According to optB88-vdW//rev-vdW-DF2, the reaction H2* → 2 H* on Si-terminated tetragonal MoSi2(112) (remark: not checked against measurements) has a ΔE of reaction with adsorbates at infinite separation of -1.00 eV.

According to RPBE//rev-vdW-DF2, decomposition of adsorbed CCHCHCHCC to adsorbed CCHCHCHC and adsorbed atomic carbon on the Rh(211) surface (remark: not checked against measurements) has a ΔE of reaction with adsorbates at infinite separation of -0.55 eV.

At the rev-vdW-DF2//r2SCAN+rVV10 level, the reaction [C4H9O3P]H* + HfCl4 → [C4H9O3P]HfCl3* + HCl at a full inhibitor layer of butylphosphonic acid (bound by BuPO3H2 + OH* → PC4H10O3* + H2O; 5.4 per nm²) on a-Al₂O₃ (7.2 OH/nm²) (1.11 nm² periodic slab model) (remark: not checked against measurements; a product has no bond to the surface, and might desorb; one patch of a glass that a learned potential made; other bonds change too; the reference layer relaxed to a lower form; the slab has a lower form) shows an E(separated products) − E(separated reactants) of 0.43 eV.

According to rev-vdW-DF2//r2SCAN+rVV10, the reaction [C5H7O2]* + HfI4 → I* + [C5H7O2]HfI3* at a full inhibitor layer of acetylacetone (enol) (bound by Hacac + OH* → C5H7O2* + H2O; 3.3 per nm²), less one molecule per cell, on amorphous HfO2 with 6.7 OH per nm² (1.19 nm² cell) (remark: not checked against measurements; one patch of a glass that a learned potential made) has an adsorbed-product state energy with respect to the isolated reactants of 0.33 eV.

At the rev-vdW-DF2 on r2SCAN+rVV10 geometries level, the reaction Si-O + HF → Si-F + H-O of one molecule with one Si-O bond in a-SiOₓ (x = 1.75, Si₄₀O₇₀ model) (a single 1.63 Å bond, picked for its low product energy, between the attacked Si (bound to 4 O) and the leaving O (bound to 2 Si, bond angle 139°)) (remark: the same calculation in r2SCAN+rVV10 missed its lab check on reaction energies; the glass is a bond-switching model) shows an energy change on reaction, starting from the free gas and the gas-free glass (negative when favoured) of -0.74 eV.

According to r2SCAN+rVV10//rev-vdW-DF2, the reaction CH3C(CH2)CH2* → tmm* + H* on N-terminated ε-TaN(10-11) (tmm: trimethylenemethane) (remark: not checked against measurements) has a ΔE of reaction with adsorbates at infinite separation of -0.91 eV.

According to r2SCAN+rVV10, the reaction Si-C + HF → Si-F + H-C of one molecule with one Si-C bond in a-SiC:H with 42 at.% H (modeled as Si₄₀C₄₄H₆₀) (at a 1.95 Å scissile bond chosen as representative, where the attacked silicon has 1 H and 3 C ligands and the leaving carbon binds 4 Si, its other bonds at 108°, 109° and 110° to this one) (remark: this method missed its lab check on reaction energies; the glass is a bond-switching model) has an energy change on reaction, starting from the free gas and the gas-free glass (negative when favoured) of -0.81 eV.

At the RPBE//r2SCAN+rVV10 level, the reaction C2H5S* → C2H5* + S* at a full inhibitor layer of diethyl sulfide (bound by Et2S → C2H5S* + C2H5*; 2.6 per nm²) on pristine Mo(110) (1.54 nm² periodic slab model) (remark: r2SCAN+rVV10 missed its lab check on layers' densities and losses; other bonds change too; the products may lie far above their lowest places; the reference surface relaxed to a lower form) shows a reaction energy to the adsorbed products of -0.14 eV.

At the ωB97M-V//r2SCAN+rVV10 level, the reaction nPrCOOH → C4H7O2* + H* (by O-H scission, opening one of the surface's Si-N bonds; nPrCOOH = butanoic acid) on amorphous Si₃N₄ surface with 4.3 NH₂ nm⁻² and 4.3 NH nm⁻² (1.16 nm² periodic slab model) (remark: not checked against measurements; its edge-sharing tetrahedra may be unusually reactive; one patch of a glass that a learned potential made; the slab has a lower form) shows an adsorbed-product state energy with respect to the isolated reactants of -1.19 eV.

According to HSE06-D3(BJ)//r2SCAN+rVV10, the reaction O-H* + Ru(EtCp)2 → O-Ru(EtCp)* + EtCpH (Ru(EtCp)2 = bis(ethylcyclopentadienyl)ruthenium) at a full inhibitor layer of (dimethylamino)trimethylsilane (bound by SiMe3(NMe2) + H* → SiC3H9* + C2H7N; 2.5 per nm²), less one molecule per cell, on SiO₂(101) (α-cristobalite, 4.9 single SiOH/nm²) (1.63 nm² periodic slab model) (remark: not checked against measurements; the separated products may be too high) has an E(separated products) − E(separated reactants) of 1.97 eV.

At the r2SCAN+rVV10//rev-vdW-DF2 level, the reaction CHC* → C2* + H* on Co/Si-terminated CoSi(100) (remark: not checked against measurements; the slab's lower magnetic state isn't used) shows a ΔE of reaction with adsorbates at infinite separation of 0.34 eV.

At the optB88-vdW//rev-vdW-DF2 level, the elementary step BH₂OC(CH₃)(CHC(CH₃)(O))* → BHOC(CH₃)(CHC(CH₃)(O))* + H* over the Cu(111) slab (remark: not checked against measurements) shows a ΔE of reaction with adsorbates at infinite separation of 0.35 eV.

At the rev-vdW-DF2 level, *NCH₂CHN → *NCHCHN + *H on the Al/Ni-terminated NiAl(110) facet (remark: not checked against measurements) shows a ΔE of reaction with adsorbates at infinite separation of -0.08 eV.

According to RPBE//rev-vdW-DF2, HCOOH* dissociation into HCO* and OH* on F-precovered Ir(111) (11.6 F/nm²) (periodic surface cell of 1.03 square nanometres) (remark: not checked against measurements) has a ΔE of reaction with adsorbates at infinite separation of 0.63 eV.

At the r2SCAN+rVV10//rev-vdW-DF2 level, the reaction SiH2N(CH3)2* → N(CH3)2* + SiH2* on Si-terminated tetragonal WSi2(112) (remark: not checked against measurements) shows a ΔE of reaction with adsorbates at infinite separation of 0.02 eV.

At the r2SCAN+rVV10 level, the reaction RuO4 → RuO3* + O* at a full inhibitor layer of pivalic acid (bound by tBuCOOH → C5H9O2* + ½ H2; 3.9 per nm²) on pristine (100) surface of TiN (1.78 nm² periodic slab model) (remark: not checked against measurements; the reference layer relaxed to a lower form) shows an adsorbed-product state energy with respect to the isolated reactants of -3.58 eV.